First-principles data

Compound, Case, Functional, Remark, Quadrupole coupling C_Q of ⁶⁷Zn [MHz], Field-gradient asymmetry η
non-crystalline Ga-Zn oxide of metal composition Ga:Zn = 1:2, "Zn atom (neighbours O at 1.93, 2.18 and 2.36 Å; H at 1.53 Å; nearest metal Zn at 2.83 Å; 1.53 Å from the defect) at an O vacancy holding two H (charge 0; as two H on metals; the missing O was bonded to 1 Ga and 3 Zn; nearest metals Ga at 1.8 Å, Zn at 2.1 Å, Zn at 2.2 Å, Zn at 3.1 Å and Zn at 3.2 Å)", HSE06 on r2SCAN geometries, such values missed their lab check; a learned potential made the glass; includes a lasting rearrangement of the glass, -54.7, 0.75